First-principles data

crystal	theory	result
O/Al(111) (ε = +6%)	PET-MAD (a learned potential)	adsorption energy of atomic oxygen at 1/4 monolayer coverage -5.40 eV; differential O adsorption energy from 1/4 to 1/2 ML -5.84 eV; E_ads(O) from 1/2 to 1 ML -6.40 eV; O–surface stretching frequency at 1/4 ML 352 cm^-1
In for Si in the film (site 1, with 2 Ge and 2 Si as neighbours) at a contact of amorphous Ti0.33(Si,Ge)0.67 on Si0.5Ge0.5, sample 3	PET-MAD (a learned potential, unrelaxed)	segregation energy ΔE_seg vs. bulk 0.0248 eV
sulfur dopant replacing silicon at site 1 of atomic plane 2 (coordinated by 4 Si) at the interface between silicon and amorphous Ti0.50Si0.50, sample 14	a tunnelling model on r²SCAN (our DFT code, on VASP's structure)	log₁₀ of the contact resistance-area product in Ω·cm² -9.27
oxygen on a monolayer of Pt on Ru(0001), after 30 L of O2 at 400 K	BEEF-vdW (VASP)	E_ads of the last O atoms -0.305 eV; mean adsorption energy of oxygen -0.247 eV
reaction between F2(HO)Si-OH and two molecules of HF	OrbMol (a learned potential, on PBE0 structures)	activation energy barrier -0.032 eV; energy of products relative to reactants -0.336 eV
Sn for Si in plane 1 (site 1, with 3 Ti, 2 Ge and 1 Si as neighbours) at a contact of amorphous Ti0.62(Si,Ge)0.38 on Si0.5Ge0.5, sample 3	HSE06 (VASP, unrelaxed)	segregation energy ΔE_seg vs. bulk -0.418 eV; Φ_Bn shift -0.0136 eV
P_Si defect with 4 Ti and 3 Si in its coordination shell at site 6 in plane 1 of the Si/a-Ti0.50Si0.50 junction (wide sample 4)	r2SCAN meta-GGA	ΔV (doped − undoped) 0.697 Å³; energy left over after taking out the dopant atom 0.0016 eV; absolute residual ΔV after dopant removal 0.31 Å³
insertion AlH + FH2Si–PH2 → FH2Si–AlH–PH2	r²SCAN (PySCF)	binding energy of the pre-reaction complex 68.87 kJ mol⁻¹; barrier to insertion -21.41 kJ mol⁻¹; energy change of the reaction -150.92 kJ mol⁻¹
O_ads on Zr(0001) (O2 dose 3 L, dosing temperature 600 K)	kinetic Monte Carlo on BEEF-vdW (Quantum ESPRESSO)	θ_O 0.36 ML
W Σ3(112) GB with interstitial F (site 1) and substitutional S (large-volume site) in a 2× supercell	LDA (CP2K, on a learned potential's structure)	specific resistance γ_R 1.645 fΩ m²
Ga for Si in plane 1 (site 1, with 2 Ge and 2 Si as neighbours) at a contact of amorphous Ti0.50(Si,Ge)0.50 on Si0.5Ge0.5, sample 11	r²SCAN (VASP, relaxed)	segregation energy ΔE_seg vs. bulk -0.487 eV; Φ_Bn shift 0.597 eV; ΔV (doped − undoped) 2.15 Å³
O/Ac(111) (ε = +2%)	PET-MAD (a learned potential)	adsorption energy of atomic oxygen at 1/4 monolayer coverage -6.85 eV; differential O adsorption energy from 1/4 to 1/2 ML -6.49 eV; E_ads(O) from 1/2 to 1 ML -6.61 eV; O–surface stretching frequency at 1/4 ML 275 cm^-1
indium dopant replacing silicon at site 1 of atomic plane 3 (coordinated by 4 Si) at the interface between silicon and amorphous Ti0.50Si0.50, sample 11	PET-MAD (a learned potential, unrelaxed)	segregation energy ΔE_seg vs. bulk -0.0479 eV
O/Al/Al/V(110)	PET-MAD (a learned potential)	adsorption energy of atomic oxygen at 1/4 monolayer coverage -5.49 eV; differential O adsorption energy from 1/4 to 1/2 ML -5.23 eV; E_ads(O) from 1/2 to 1 ML -5.62 eV; O–surface stretching frequency at 1/4 ML 458 cm^-1
Σ3(112) Mo GB with S inserted in cavity 3	LDA (SIESTA, on a learned potential's structure, single-ζ)	specific resistance γ_R 1.245 fΩ m²
lead diffusing along Si³⁺–O–Si⁴⁺ bridge 19 (bond angle 143°) in SiO2/Si(110) interface model A strained by -0.1%	PET-MAD (a learned potential)	ΔE_f referenced to the same atom in the Si crystal 0.1 eV; energy difference for the hop (final minus initial) 3.97 eV
P hopping along Si³⁺-O-Ge(for Si⁴⁺) at a Si(001)/SiO2 interface, model A (across 28: Si-O-Si 167°)	r²SCAN (CP2K, relaxed, mesh: 1)	ΔE_f referenced to the same atom in the Si crystal 4.08 eV; diffusion barrier 0.393 eV
insertion AlF + H3Si–SiH3 → H3Si–AlF–SiH3	ωB97M-V (Psi4)	energy change of the reaction -35.25 kJ mol⁻¹; S–T gap of the attacking species 357.28 kJ mol⁻¹
As hopping along Si²⁺-O-Si⁴⁺ at a thick Si(001)/SiO2 interface, model F (across 25: Si-O-Si 159°)	r²SCAN (CP2K, on a learned potential's structure)	ΔE_f referenced to the same atom in the Si crystal 3.28 eV; energy difference for the hop (final minus initial) 0.0144 eV
Σ5(210) grain boundary in Rh with S in hole 1 and B in hole 2 and H in hole 3	PET-MAD (a learned potential)	ΔE_seg per defect -0.537 eV; grain boundary energy -0.225 J/m2; volume expansion per unit boundary area 1.67 angstrom
the reaction of two HF with F(HO)2Si-OSiH3	MP2 (PySCF)	activation energy barrier 0.060 eV; energy of products relative to reactants -0.078 eV
B for Si in plane 1 (site 1, with 1 Ti and 4 Si as neighbours) at a contact of amorphous Ti0.50Si0.50 on Si, sample 10	a tunnelling model on r²SCAN (our DFT code, on VASP's structure)	log₁₀ of the contact resistance-area product in Ω·cm² -8.79
Mg hopping along O-Si⁴⁺-O in amorphous SiO2, model A (around 41: Si-O-Si 128° and 150°) with charge +2	HSE06 (CP2K, on relaxed structures, mesh: 1)	defect formation energy E_form (atom referenced to its energy in c-Si, reference host in the same charge state) -12.2 eV; energy difference for the hop (final minus initial) -0.00380 eV
H hopping along GeH(for O)-Si⁴⁺-O in amorphous SiO2, model E (around 120: Si-O-Si 150° and 153°)	PET-MAD (a learned potential)	ΔE_f referenced to the same atom in the Si crystal -1.80 eV; diffusion barrier 1.83 eV
B hop along Si(0)-Ge-O at a strain of -5.0% (Ge in place of Si(II), Si(001)/SiO2 interface, model A, entry #32, r(Si-Si) = 2.36 Å, θ(Si-O-Si) = 142°)	HSE06 hybrid DFT	ΔE_f referenced to the same atom in the Si crystal 3.20 eV; energy difference for the hop (final minus initial) -0.721 eV
the insertion of SiHCl into H3Si-SiH3	OrbMol (a learned potential, on PBE0 structures)	barrier to insertion 23.44 kJ mol⁻¹; energy change of the reaction -176.30 kJ mol⁻¹; S–T gap of the attacking species 157.89 kJ mol⁻¹
chemisorbed O on 1 ML of Tc on Ir-covered Re(0001) strained by +6%	the mean of r²SCAN and BEEF-vdW	adsorption energy of atomic oxygen at 1/4 monolayer coverage -4.10 eV; differential O adsorption energy from 1/4 to 1/2 ML -3.65 eV; E_ads(O) from 1/2 to 1 ML -3.19 eV; Δφ(θ = 1/4 ML) 0.11 eV; O–surface stretching frequency at 1/4 ML 434 cm^-1; swap energy of the two topmost layers of the oxygen-covered surface 0.60 eV atom⁻¹
Si migration along C–O–Si⁴⁺ at the Si(001)/SiO2 interface under +5.0% strain (C substituting for Si³⁺, model A, crossing 4, ∠Si–O–Si = 131°)	PET-MAD (a learned potential)	ΔE_f referenced to the same atom in the Si crystal 2.32 eV; energy difference for the hop (final minus initial) 1.51 eV
a Σ11(113) grain boundary in Cu with its tight atom taken out, in a 4-fold cell	PET-MAD (a learned potential)	ΔE_seg per defect 0.0333 eV; grain boundary energy 0.805 J/m2; volume expansion per unit boundary area 0.358 angstrom
a Σ11(113) grain boundary in Rh	r²SCAN (our DFT code, on a learned potential's structure, mesh ang: 40, transmission mesh ang: 200)	specific resistance γ_R 0.2001 fΩ m²
insertion AlCl + H3Si–OH → H3Si–AlCl–OH	OrbMol (a learned potential, on PBE0 structures)	binding energy of the pre-reaction complex 34.63 kJ mol⁻¹; barrier to insertion 54.72 kJ mol⁻¹; energy change of the reaction -112.85 kJ mol⁻¹
O2 on Ru(0001), with oxygen at 1/2 ML	r²SCAN (our DFT code)	O2 dissociation barrier 0.00 eV; ΔE for dissociative adsorption of O2 -3.83 eV; Φ before O2 adsorption 5.82 eV